First-principles data

e + BBr₃(THF) → BBr₃⁻ + THF (dissociative attachment, gas phase), thf: tetrahydrofuran
functional: CCSD(T)//ωB97X-D3(BJ)
remark: not checked against measurements
Eth (thermochemical, 0 K): -0.02 eV

Sb_4 on Ru(0001)-(2×2)-O (0.25 ML, hcp sites), most favorable adsorption geometry found, cluster unreacted with the surface
functional: RPBE
remark: the same calculation in r2SCAN+rVV10 missed its lab check; rests on an intact structure that is metastable against reacting with the surface
energy to split into supported clusters of 2 and 2 atoms: -0.37 eV

the gas-phase protolysis W(NH2)F5 + NH3 → W(NH2)2F4 + HF
functional: transition-state theory with Eckart tunneling on PW6B95-D3(BJ)//ωB97X-D3(BJ) (ωB97X-V for some structures)
remark: the same calculation in ωB97M-V missed its lab check on rates
log10 of the bimolecular rate constant in cm³/(molecule·s) at 100 °C (high-pressure limit): -23.2
log10 of the bimolecular rate constant in cm³/(molecule·s) at 200 °C (high-pressure limit): -21.3
log10 of the bimolecular rate constant in cm³/(molecule·s) at 300 °C (high-pressure limit): -20.0
log10 of the bimolecular rate constant in cm³/(molecule·s) at 400 °C (high-pressure limit): -19.1

SiO2 on 4H-SiC(11-20), C atom (bonded to 1 O at 1.46 Å and 3 Si at 1.82 to 1.93 Å; 2.6 Å from the defect's centre; 0.8 Å into the 4H-SiC from the interface) at N on C's site with added H (charge +2; 0.5 Å into the 4H-SiC from the interface) in a stack
functional: HSE06 ΔSCF
remark: atoms' shifts narrowly missed their lab check; one small model of the interface
C 1s chemical shift relative to the same atom in the absence of the defect: 1.44 eV

the reaction CHN(CH)CH2CH2N* → CHN(CH)CH2CHN* + H* on Co/Si-terminated CoSi2(110)
functional: harmonic transition-state theory on rev-vdW-DF2
remark: this method missed its lab check on barriers
lg(k_fwd/s⁻¹) at 200 °C: -0.5
lg(k_fwd/s⁻¹) at 300 °C: 1.9
lg(k_fwd/s⁻¹) at 400 °C: 3.5
common logarithm of the rate constant of the back reaction in s⁻¹ per site, at 300 °C and unit coverages: 8.9

a shorted capacitor of tetragonal (P4mm) PbZr0.5Ti0.5O3 (001) between Ag(001) electrodes, 16 cation planes thick, ending in (Zr,Ti)O2 below and PbO above, ordered alloy, fcc Ag strained to fit the film, single domain, polarized away from the top interface
functional: PBEsol with a finer k-mesh on r²SCAN+rVV10 geometries
remark: the same calculation in HSE06 missed its lab check; an interface reacted; a band edge may be pinned at the Fermi level
Φn (P pointing away from the interface): 1.31 eV
conduction-band offset from the electrode Fermi level (P toward the interface): 0.12 eV
hole SBH at the interface on the tail side of the polarization vector: 1.09 eV
p-type Schottky barrier with polarisation pointing towards the interface: 2.29 eV

reaction MoOCl4(g) + Si2Cl6(g) + 6 H2(g) → MoSi2(s) + 10 HCl(g) + H2O(g)
functional: CCSD(T) with measured sublimation enthalpies and rev-vdW-DF2's formation energy of the solid
reaction enthalpy ΔH at T = 298 K: 1.72 eV

amorphous mixed oxide of indium, gallium and zinc in the atomic proportions 1:4:1, In atom (bonded to 6 O; 2.67 Å from the defect) at interstitial H (charge +1; as a hydroxyl; nearest metals Zn at 2.4 Å, Ga at 2.6 Å, In at 2.7 Å, Ga at 2.9 Å and Ga at 3.3 Å)
functional: HSE06 on r²SCAN geometries
remark: such values missed their lab check, which had only other elements; a learned potential made the glass
C_Q(¹¹⁵In): -68 MHz

reaction in water in which H₂SO₅ oxidizes the Si–H bond of SiH₂(SiH₃)–H (a molecular model of silicon), 3 additional explicit water molecules, 1 M preassociated etchant, single-step oxidation
functional: LC-ωPBE-D3(BJ)/SMD//B3LYP-D4
remark: this method missed its lab check; B3LYP-D4 and ωB97M-V disagree, so the saddle may be misplaced
overall free-energy barrier ΔG‡ (25 °C, largest climb from the reactants or any earlier minimum): 161.7 kJ mol⁻¹
log10 of the Eyring rate constant per bond (s⁻¹) at 25 °C and 1 M preassociated etchant: -15.5

HfH(NH)Cl(ads) on HfN(100) with Hf/N termination
functional: r²SCAN+rVV10//rev-vdW-DF2
remark: the same calculation in rev-vdW-DF2 missed its lab check
formation energy ΔEf with respect to solid hafnium and gaseous HCl, NH₃ and H₂: -4.69 eV

CuAl₂ (copper dialuminide) (space group I4/mcm), freestanding (100) thin film (t = 0.8 nm), [001] transport at 300 K, 8-atomic-layer slab with two Al-terminated surfaces, each cleaved 1.09 Å above the underlying Al layer, top side carrying an ordered Cl adlayer of 3.5 × 10¹⁴ atoms/cm²
functional: PBEsol on rescaled r²SCAN geometries
remark: not checked against measurements
G_ball/W: 8.36 G₀/nm
ballistic electrical conductance divided by cross-section area: 0.809 ×10¹⁵ S/m²
conductance per unit cross section relative to bulk in the ballistic limit: 0.707
conductivity ratio σ/σ_bulk assuming equal, constant relaxation times: 0.559
ballistic conductance relative to the clean film along the same crystal direction: 0.948

second activated complex formed when an aqueous OH⁻ ion cleaves the silicon–oxygen bond of the SiO₂ model compound Si(OSiH₃)F₂-OSiH₃, 1 further explicit water, etchant at 1 mol/L, associative path; at this point: Si-O breaks and H transfer
functional: ωB97M-V/SMD//B3LYP-D4
Si(central)–O(leaving) Wiberg index: 0.11
IAO charge on the central Si atom: 2.03 e
IAO partial charge of the leaving oxygen atom: -1.06 e

TaN (tantalum mononitride) (space group P-62m), I at a vacancy trap on the N sublattice
functional: r²SCAN+rVV10 on rescaled r²SCAN geometries
remark: not checked against measurements; the small cell strains the interstitial, raising its energy; the small cell strains the trapped impurity, raising its energy
log₁₀(N_vac/N_host) for a trapped I fraction of 0.5 at T = 100 °C: -48.2
log₁₀(N_vac/N_host) for a trapped I fraction of 0.5 at T = 400 °C: -26.6
log₁₀(N_vac/N_host) for a trapped I fraction of 0.5 at T = 800 °C: -16.5

exchange reaction MoO₂I₂(g) + Al(C₂H₅)₃(g) → MoO₂(C₂H₅)I(g) + Al(C₂H₅)₂I(g)
functional: PBE0-D3(BJ)//ωB97X-D3(BJ)
remark: not checked against measurements
298 K reaction enthalpy: -52.0 kJ mol⁻¹

InGaZnO₄ (IGZO) (space group P2/m), (Oᵢ–W_{In}) defect complex, cation-ordered structure, In site coordinated by 6 O, average distance 2.19 Å, total magnetic moment 0 μB for q = +1 and 1 μB for q = 0, metastable configuration for q = +1
functional: r²SCAN + one-dimensional multiphonon theory with HSE06 coupling
remark: one charge would lose its carrier to a band; other routes probably dominate; such values missed their lab check badly, and real capture can be far faster
direct nonradiative multiphonon electron capture cross section at T = 300 K, initial charge state +1: 8.2e-19 cm²
direct multiphonon hole capture cross-section at 300 K, charge state 0: 3.5e-21 cm²

Ga-site vacancy close to the interface of SiO₂ on the polar GaN faces, Ga-polar (0001) GaN/SiO₂ interface 1, 3.3 Å deep in GaN, 4 N neighbours, EF = E_VBM(GaN), referenced to α-Ga
functional: DFT (r2SCAN)
remark: one site in one model; the defect moves or rebonds away from this site; not checked against measurements
E_f (q = +3): 6.62 eV
E_f (q = +2): 6.99 eV